compound; functional; remark; 0 K thermochemical threshold energy [eV]
dissociative ionization of gas-phase MoO₂Cl₂(OH₂) by electron impact to give MoOCl₂(OH₂)⁺ + O + 2e⁻; PBE0-D3(BJ)//ωB97X-D3(BJ); not checked against measurements; 13.36